compound; space group; theory; result
GaV6P; Pm-3; DFT (PBE); calculated VBM–CBM gap 0.0 eV
Cs2NaLaP2; P21/m; r2SCAN meta-GGA; average volume per atom 36 A^3/atom